First-principles data

[ωB97X-D3(BJ)] gaseous Ru(vtms)(CO)4⁺, doublet, cation of: tetracarbonyl(vinyltrimethylsilane)ruthenium: shortest Ru-C distance (center to ligand) = 1.939 Å, longest Ru-C distance (center to ligand) = 2.463 Å, smallest C-Ru-C angle = 89 degrees, largest C-Ru-C angle = 174 degrees, smallest C-Ru-vtms angle = 89 degrees, largest C-Ru-vtms angle = 162 degrees